Computed values

Task: estimate the r2SCAN meta-GGA result for a dilute Y solute in Mn3FeSi4 (space group R3).
Answer: solution energy of Y on the Fe site 2.49 eV, Fe-site substitutional solution enthalpy of Y at solute saturation 4.32 eV and relaxation volume of Y on the Fe site 17.2 Å3